Computed values

Task: estimate the learned potential, on a structure that it relaxed and DFT didn't result for the (0001) surface of LiCaNi2Ge2 (P-3m1).
Answer: E_ads of CO (MLIP energy and geometry, no DFT relaxation) -0.98 eV

Q: What does learned potential, on a structure that it relaxed and DFT didn't give for the (001) face of HfZrNiP (P21/m, No. 11)?
A: The E_ads of CO (MLIP energy and geometry, no DFT relaxation) is -1.90 eV.

Task: estimate the learned potential, on a structure that it relaxed and DFT didn't result for the (0001) face of Ti5C3As2 (R-3m, No. 166).
Answer: E_ads of CO (MLIP energy and geometry, no DFT relaxation) -1.31 eV

Q: What does learned potential, on a structure that it relaxed and DFT didn't give for the (101) face of L10 MnPd (slab: large)?
A: The E_ads of CO (MLIP energy and geometry, no DFT relaxation) is -0.69 eV.

Task: estimate the learned potential, on a structure that it relaxed and DFT didn't result for the (101) face of NaPtCu (Imma, No. 74) (slab: large).
Answer: E_ads of CO (MLIP energy and geometry, no DFT relaxation) -1.70 eV

Task: estimate the learned potential, on a structure that it relaxed and DFT didn't result for the (0001) face of Zr10In3Sb3 (P-62m, No. 189).
Answer: E_ads of CO (MLIP energy and geometry, no DFT relaxation) -2.64 eV

Task: estimate the learned potential, on a structure that it relaxed and DFT didn't result for the (001) face of Hf3Si2 (P4/mbm, No. 127).
Answer: E_ads of CO (MLIP energy and geometry, no DFT relaxation) -3.73 eV

Q: What does learned potential, on a structure that it relaxed and DFT didn't give for the (010) face of CrB-type ZrAl?
A: The E_ads of CO (MLIP energy and geometry, no DFT relaxation) is -2.14 eV.